[HSE06-D3(BJ)//r²SCAN+rVV10] bare bixbyite In2O3(111), etch step CF3I(g) → CF3 (on 1 O) + I (on 3 In) (CF3I breaking its C-I bond), 1.78 nm² cell: computed energy gap E_g of the thin slab with its surface states prior to the reaction = 2.35 eV, slab HOMO energy vs. vacuum before the reaction step = -7.22 eV, LUMO level of the slab before the etch step (E_vac = 0) = -4.87 eV, computed band gap of the thin slab at the transition state, including surface states = 2.20 eV, computed thin-slab energy gap with the products still on the surface, taking surface states into account = 2.40 eV
[r²SCAN+rVV10] slab of Ge(100)-(2×1) with one OH and one H bonded to every dimer, OH lining one side of the row and H the other, etch step (*Ge)2(*GeH)Ge(OH) + HCl(g) → (*Ge)2GeCl(OH) + *GeH2 (HCl breaking the Ge-Ge dimer bond), at the Ge that loses its 2.51 Å bond, starting from O at 1.80 Å and Ge at 2.44, 2.45, 2.51 Å, 1.28 nm² surface cell (remark: its k-points omit Γ, so the gap may be too wide): computed energy gap E_g of the thin slab with its surface states prior to the reaction = 1.40 eV, computed band gap of the thin slab at the transition state, including surface states = 1.33 eV, computed thin-slab energy gap with the products still on the surface, taking surface states into account = 1.48 eV
[r²SCAN+rVV10] H-saturated Si(100)-2×1 (two H per dimer, one on each Si), reaction Si-H* + PO(OMe)3 → Si-PO(OMe)2* + MeOH (ligand exchange on a hydrogen-ended surface), 1.18 nm² supercell (remark: its k-points omit Γ, so the gap may be too wide): computed initial band gap E_g of the thin slab with its surface states = 1.69 eV, computed thin-slab band gap including surface states at the transition state = 1.68 eV, computed thin-slab band gap including surface states after the reaction and removal of any gaseous product = 1.69 eV